First-principles data

Q: What does rVV10 give for Fe1 Ni1 Se4 in C2/m?
A: The formation enthalpy is -0.24 eV/atom.